Simulation summary

Compound, Case, Method, Remark, "Length of the Cl–Al bond formed in the reaction, in the product geometry [Å]"
amorphous AlOF, "ligand transfer F* + GeCl4 → Cl* + GeFCl3, which hands Cl to a top Al atom (originally bonded to 4 F and 2 O), 1.39 nm² cell", r2SCAN+rVV10, one site of one small amorphous model; the starting site has a lower form, 2.60
defective α-AlF3(01-12) surface with one AlF3 added as an ad-unit, "ligand transfer F* + TiCl4 → Cl* + TiFCl3, which hands Cl to the added Al atom (originally bonded to 5 F; already with 1 Cl in place of as many F), 1.92 nm² slab cell", r2SCAN+rVV10, -, 2.38